First-principles data

We ran hybrid DFT (HSE06) on quartz-type BeF2 in P3_121, trigonal and found that its magnetic moment is 0.00 μB/atom.
We ran r2SCAN+rVV10 on KTlS in P2_1/m, monoclinic and found that its magnetic moment is 0.00 μB/atom.
We ran r2SCAN+U on Sr2NiO2Cl2 in I4/mmm, tetragonal and found that its magnetic moment is 0.00 μB/atom.
When Mg2CdZn2Te5 in I-4m2 is calculated with HSEsol, the magnetic moment is 0.00 μB/atom.
We ran DFT-PBEsol on Ca3HgTl in I4mm, tetragonal and found that its magnetic moment is 0.00 μB/atom.
We ran DFT (r2SCAN) on Ca2Ni3Ge in R-3m, rhombohedral and found that its magnetic moment is 0.00 μB/atom.
We ran r2SCAN+rVV10 on Lu3H2O3F in P4_2mc, tetragonal and found that its magnetic moment is 0.00 μB/atom.
When NaLi5YSb3 in P6_3mc, hexagonal is calculated with hybrid DFT (HSE06), the magnetic moment is 0.00 μB/atom.
We ran DFT (r2SCAN) on Heusler Ni2ZrAl and found that its magnetic moment is 0.00 μB/atom.
When Pd3Sb in I-4, tetragonal is calculated with DFT (r2SCAN), the magnetic moment is 0.00 μB/atom.
When KTi4As5 in R-3m, rhombohedral is calculated with DFT-PBEsol, the magnetic moment is 0.00 μB/atom.
When CdSnBi in C2/m is calculated with DFT (r2SCAN), the magnetic moment is 0.00 μB/atom.